Compound & Space group & Case & Functional & Remark & Result \\
\hline
an adatom of In on free-standing monolayer phosphorene & - & - & rev-vdW-DF2 & depends on the cell's size; a carrier spreads over the cell; such values missed their lab check & charge-state transition level (0/+1) referenced to the VBM 0.37 eV; charge-state transition level (0/+1) under the CBM 0.41 eV; CTL (+1/0) w.r.t. vacuum -4.78 eV \\
monoclinic HfO2 & P21/c & Ti on Hf's site, net spin 1 μB at charge -1 and 2 μB at charge -2 & HISS & this method missed its lab check & charge-state transition level (-2/-1) referenced to the VBM 5.88 eV; charge-state transition level (-2/-1) under the CBM 0.69 eV \\
3C-silicon carbide & F-43m, No. 216 & Ta(i) center & HSE06 hybrid DFT & a lower state may be missing; spin-orbit coupling matters here, and is left out; less sure for a partly filled d or f shell; a charge may not be stable; this method missed its lab check & charge-state transition level (+3/+4) referenced to the VBM 0.53 eV; charge-state transition level (+3/+4) under the CBM 1.69 eV \\
CuAu-I Ga0.5Al0.5As & - & O(As) center, alloy with an ordered atomic arrangement & G0W0@r2SCAN + r2SCAN relaxation energies & not converged with the cell's size; not checked against measurements & charge-state transition level (-1/+1) referenced to the VBM 1.20 eV \\